Computed values

Formula	Symmetry	Case	Theory	Remark	log₁₀ Dtr of Li (or upper bound) at 600 K for a vacancy fraction of 2% on its sublattice (universal-potential MD) [cm²/s]	Base-10 logarithm of the lithium ion conductivity (or its upper limit) at 600 K with 2% vacancies on the lithium sublattice from molecular dynamics using a universal machine-learning potential [S/cm]
AuLiF6	P2_1/c, no. 14	element: Li, temperature: 600, vacancies: 2	PET-MAD, by classical dynamics	an upper limit	-6.70	-2.26